DFT results

DFT-PBE gives a (1 0 0) slab of GaIn2N3 (I-4m2) (5.2 Å thick film) an electron affinity of 4.7 eV.